First-principles data

[r²SCAN] MgGa2SiN4 (No. 121): modulus of rigidity = 111 GPa, elastic modulus = 280 GPa
[r²SCAN] ZnAs2 (I4122), (100) surface: E_surf = 0.64 J/m²
[r²SCAN+rVV10] CuAlOTe (P4/nmm): mass per unit volume = 6.24 g/cm³, energy relative to the most stable decomposition products = 446 meV per atom, cohesive energy Ec = 4.41 eV per atom, density of states at the Fermi energy = 0.24 per eV per atom
[r²SCAN's bands fitted to HSE06's (with spin-orbit coupling)] Th3P4-type Th3Sb4, temperature: 600, bands: hse06, carriers: electrons, doping: 19: energy gap Eg of the band structure used, at the HSE06+SOC level = 0.06 eV